Simulation summary

hexagonal Mn3Se2S (#189) by a study of an altermagnet's splitting in HSE06 (with r2SCAN+rVV10's k-mesh correction) => mean altermagnetic spin-splitting energy calculated with the HSE06 hybrid functional 0.260 eV